Calculated properties

InPdScLi (F4̄3m, #216) by PBE => crystal density 6.37 g/cc, formation energy with respect to competing phases -6 meV/atom, cohesive energy of the solid 3.57 eV atom⁻¹, DOS at the Fermi level 0.79 per eV per atom
monoclinic double perovskite MoCaSr₂O₆ by r²SCAN => crystal density 4.90 g/cc, formation energy with respect to competing phases -21 meV/atom, cohesive energy of the solid 5.77 eV atom⁻¹
PbMnLa (P4/nmm, #129) by r²SCAN => crystal density 8.10 g/cc, formation energy with respect to competing phases 74 meV/atom, cohesive energy of the solid 3.79 eV atom⁻¹, DOS at the Fermi level 0.08 per eV per atom
KSbO₃ (R3̄, #148) by r²SCAN => crystal density 4.51 g/cc, formation energy with respect to competing phases 6 meV/atom, cohesive energy of the solid 4.16 eV atom⁻¹
PtCo₂Mg₄O₈ (I4/mmm, #139) by r2SCAN+U => crystal density 5.84 g/cc
Cu2Ni6O7(OH)2 (C2/m) by r2SCAN+rVV10 => crystal density 6.24 g/cc, cohesive energy of the solid 4.65 eV atom⁻¹
ReFeSr₂O₆ (Fm3̄m, #225) by r2SCAN+U => crystal density 6.95 g/cc, formation energy with respect to competing phases -28 meV/atom, DOS at the Fermi level 0.25 per eV per atom
PdMn₂O₄ (P2₁/c, #14) by r2SCAN+rVV10 => crystal density 6.38 g/cc, formation energy with respect to competing phases 155 meV/atom, cohesive energy of the solid 4.88 eV atom⁻¹
Ba3P2S8 (C2/c) by r2SCAN+rVV10 => crystal density 3.66 g/cc, formation energy with respect to competing phases -44 meV/atom, cohesive energy of the solid 4.47 eV atom⁻¹
BaFeO2(OH) (Ima2) by r2SCAN+rVV10 => crystal density 5.83 g/cc, formation energy with respect to competing phases 86 meV/atom, cohesive energy of the solid 5.03 eV atom⁻¹
CeCo2Al9 (P6/mmm) by r²SCAN => crystal density 4.08 g/cc, cohesive energy of the solid 4.20 eV atom⁻¹, DOS at the Fermi level 0.41 per eV per atom
AuSr₂P₂ (P6₃/mmc, #194) by PBE => crystal density 5.67 g/cc, formation energy with respect to competing phases 57 meV/atom, cohesive energy of the solid 3.58 eV atom⁻¹, DOS at the Fermi level 0.03 per eV per atom
K2Fe6O9 (C2) by r2SCAN+U => crystal density 3.63 g/cc, formation energy with respect to competing phases 130 meV/atom
CrFeMgO₄ (Imma, #74) by r2SCAN+U => crystal density 4.39 g/cc, formation energy with respect to competing phases 21 meV/atom
Mo₄Rb₂O₁₃ (C2/m, #12) by r²SCAN => crystal density 4.43 g/cc, formation energy with respect to competing phases 78 meV/atom, cohesive energy of the solid 5.31 eV atom⁻¹
Ga₂TlClF₆ (Pc, #7) by r²SCAN => crystal density 5.38 g/cc, formation energy with respect to competing phases 23 meV/atom, cohesive energy of the solid 3.97 eV atom⁻¹